Computed values

revTPSS predicts that tetragonal Tl2PBi [I-42d] has a near-Fermi-level density of states (DOS, window half-width ≈ 0.2 eV) of 0.134 states/eV per atom.